Computed values

RPBE run on Hf diffusion along the coincidence interface of Rh(111) with O-terminated α-quartz SiO₂(0001), commensurate 13:4 interface supercell, rotated 13.9°, SiO₂ strained -1.5%/-1.5% (remark: the same calculation in r2SCAN missed its lab check; an idealized interface) finished: relative stability of substitutional Hf (energy above the lowest-energy Hf state there) = 0.00 eV